DFT results

MACE-MPA-0 (machine-learned potential) run on Sc2CoGa (P4/mmm, tetragonal), neutral Vac_Sc defect, 32-site supercell, all Δμ = 0 relative to the elemental phases finished: E_form = 1.98 eV
BLYP run on As2O3, neutral Vac_O defect (site 2 of 3) in a sheet, 20-atom host supercell, O-rich regime (remark: doubtful: it includes the strain energy of another functional's geometry) finished: E_form = 2.67 eV
mBEEF run on Hg4SSeTe2 (I-42m, tetragonal), neutral Hg_S defect, 32-site supercell, all Δμ = 0 relative to the elemental phases (remark: doubtful: it includes the strain energy of another functional's geometry) finished: E_form = 1.37 eV
HSE06 run on In5Al2N2P5 (Imm2, orthorhombic), neutral P_N defect (next to 2 Al and 2 In), 28-site supercell, all Δμ = 0 relative to the elemental phases (remark: doubtful: it includes the strain energy of another functional's geometry) finished: E_form = -0.95 eV
r2SCAN run on ScRhNi2B (P4/mmm, tetragonal), neutral Vac_Rh defect, 30-site supercell, all Δμ = 0 relative to the elemental phases finished: E_form = -0.01 eV
r2SCAN run on ScHf2Zr4Ti (P4/mmm, tetragonal), neutral Sc_Hf defect (next to 4 Ti and 8 Zr), 32-site supercell, all Δμ = 0 relative to the elemental phases finished: E_form = -0.02 eV
HSE06 run on TiAgAl2 (P4/mmm), neutral Ti vacancy, 32-atom cell, from the pure elements (remark: doubtful: it includes the strain energy of another functional's geometry) finished: E_form = 2.13 eV
PET-OMat-S (machine-learned potential) run on Pb5SSe3Te (Cm, monoclinic), neutral Pb_Se defect (site 1 of 3), 30-site supercell, all Δμ = 0 relative to the elemental phases finished: E_form = 2.66 eV
HSE06 run on HfNiAl5 (P4/mmm, tetragonal), neutral Vac_Ni defect, 28-site supercell, all Δμ = 0 relative to the elemental phases (remark: doubtful: it includes the strain energy of another functional's geometry) finished: E_form = 2.33 eV
PET-OMAD-S (machine-learned potential) run on IrPt2Zn (Cmmm, orthorhombic), neutral Zn_Pt defect, 32-site supercell, all Δμ = 0 relative to the elemental phases finished: E_form = -0.01 eV
r2SCAN+SOC run on Au2AgCuIn2 (P-4m2), neutral Au-on-Ag antisite, 24-atom cell, from the pure elements (remark: doubtful: it includes the strain energy of another functional's geometry) finished: E_form = -0.19 eV
SevenNet-l3i5 (machine-learned potential) run on Hf3N2O3 (Cmc21, orthorhombic), neutral N_i defect, 32-site supercell, all Δμ = 0 relative to the elemental phases finished: E_form = 1.32 eV
HSE06 run on Hf4NbC2N3 (I4mm, tetragonal), neutral Vac_Nb defect, 50-site supercell, all Δμ = 0 relative to the elemental phases (remark: doubtful: it includes the strain energy of another functional's geometry) finished: E_form = 4.24 eV
MS-PBEl run on Sr2Ca3Zn2 (P-1, triclinic), neutral Sr_Ca defect (3-fold site), 35-site supercell, all Δμ = 0 relative to the elemental phases (remark: doubtful: it includes the strain energy of another functional's geometry) finished: E_form = 0.18 eV
SG4 run on Sc3RuAg2 (P4/mmm, tetragonal), neutral Vac_Sc defect (14-fold site), 24-site supercell, all Δμ = 0 relative to the elemental phases (remark: doubtful: it includes the strain energy of another functional's geometry) finished: E_form = 2.14 eV
MACE-MPA-0 (machine-learned potential) run on Mn2Cl2BrI (Cm, monoclinic), neutral Mn_i defect, 24-site supercell, all Δμ = 0 relative to the elemental phases (remark: doubtful: it includes the strain energy of another functional's geometry) finished: E_form = 2.49 eV
PBEsol run on Bi3TaO7 (C2221, orthorhombic), neutral O_i defect, 44-site supercell, all Δμ = 0 relative to the elemental phases finished: E_form = 0.59 eV
PET-MAD-S 1.6 (machine-learned potential) run on Pd2Ag5 (C2/m, monoclinic), neutral Vac_Ag defect (site 3 of 3), 28-atom host supercell, Ag-rich regime finished: E_form = 1.14 eV
TM run on Ga4TeSe3 (Pmn21, orthorhombic), neutral Vac_Ga defect (site 3 of 4), 32-site supercell, all Δμ = 0 relative to the elemental phases (remark: doubtful: it includes the strain energy of another functional's geometry) finished: E_form = 2.20 eV
optB86b-vdW run on Ge8S3Se4Te (Pm, monoclinic), neutral Se_S defect (site 3 of 3), 32-site supercell, all Δμ = 0 relative to the elemental phases (remark: doubtful: it includes the strain energy of another functional's geometry) finished: E_form = 0.27 eV
PBEsol run on Ca3Cu2O5 (Immm, orthorhombic), neutral Vac_Cu defect, 50-site supercell, all Δμ = 0 relative to the elemental phases finished: E_form = 1.16 eV
LDA+SOC run on Mg5HfAu6 (P-1, triclinic), neutral Vac_Mg defect (site 3 of 3), 24-site supercell, all Δμ = 0 relative to the elemental phases (remark: doubtful: it includes the strain energy of another functional's geometry) finished: E_form = 2.32 eV
PBEsol run on NbFeNiGa (F-43m), neutral Ga vacancy, 32-atom cell, from the pure elements finished: E_form = 3.30 eV
PBEsol+D3(BJ) run on Ca3InN3 (P63/m), neutral In vacancy, 28-atom cell, from the pure elements (remark: doubtful: it includes the strain energy of another functional's geometry) finished: E_form = 3.97 eV
r2SCAN run on Mg3Y3PtSi2 (P-62m), neutral Si interstitial, 27-atom cell, from the pure elements finished: E_form = 2.22 eV
PBEsol run on HfCrFeAl (F-43m, cubic), neutral Al_Hf defect, 32-site supercell, all Δμ = 0 relative to the elemental phases finished: E_form = 0.41 eV
r2SCAN run on Ru2NiCu (P4/mmm, tetragonal), neutral Cu_Ru defect, 36-site supercell, all Δμ = 0 relative to the elemental phases finished: E_form = -0.47 eV
AM05 run on In8P5Sb3 (Cm), neutral In vacancy (site 2 of 8), 32-atom cell, from the pure elements (remark: doubtful: it includes the strain energy of another functional's geometry) finished: E_form = 1.79 eV
HSE06 run on MgHgZnSe3 (P3m1, trigonal), neutral F_i defect, 24-site supercell, all Δμ = 0 relative to the elemental phases (remark: doubtful: it includes the strain energy of another functional's geometry) finished: E_form = -2.22 eV
optB86b-vdW run on Mg3Pd4Al (I4/mmm, tetragonal), neutral Al_Pd defect, 32-site supercell, all Δμ = 0 relative to the elemental phases (remark: doubtful: it includes the strain energy of another functional's geometry) finished: E_form = 1.45 eV
SevenNet-l3i5 (machine-learned potential) run on RbK2Bi (Fm-3m, cubic), neutral Vac_Rb defect, 32-site supercell, all Δμ = 0 relative to the elemental phases finished: E_form = -0.04 eV
PBEsol run on Ga4Al6P5Sb5 (P1, triclinic), neutral Vac_Sb defect (site 3 of 5), 40-site supercell, all Δμ = 0 relative to the elemental phases finished: E_form = 2.87 eV